Computed values

crystal & case & functional & remark & result \\
\hline
clean TiN(100) surface & surface Ti atom (bonded to 5 N, and to Cl of the adsorbate; 0.1 Å above the adsorbate-free surface's top heavy atom) beside the adsorbed product of the step TiCl4 → TiCl3* + Cl*, coverage 0.86 per nm² & PBEsol ΔSCF on r²SCAN+rVV10 geometries & its lab check passed, but had no case like this; not fully relaxed in its magnetic state; its calibration, in a metal, may not carry over; the product may have lower forms & BE(Ti 2p3/2) relative to the Fermi edge with single-line experimental calibration 455.24 eV \\
hydroxylated anatase TiO$_{2}$(001) at a terminal OH coverage of 4.7 nm⁻² & Ti atom (in F2HOTi; bonded to 2 F and O, and to 2 O of the surface) of the adsorbed product of the step O-TiF3* + H2O → O-TiF2(OH)* + HF (earlier: TiF4 binds at O-H and loses F as HF), coverage 0.78 per nm² & r²SCAN ΔSCF on r²SCAN+rVV10 geometries & its lab check passed, but had no case like this; the real surface's full reconstruction is left out; its calibration, in a metal, may not carry over; the product may have lower forms; less sure, as electrons probably drifted into a level that the hole pulls down; less sure for a transition metal in a compound & Ti 2p3/2 BE (vs. E$_{vac}$ of the adsorbate-free surface, one-point calibration to experiment) 463.84 eV \\